First-principles data

| Crystal | Symmetry | Method | Remark | Mixing energy relative to Sn₃HfO₈ and Si₃HfO₈ in the Pmmm structure [meV/atom] |
|---|---|---|---|---|
| Sn₂SiHfO₈ | Pmmm | revTPSS | doubtful: it includes the strain energy of another functional's geometry | 90.46 |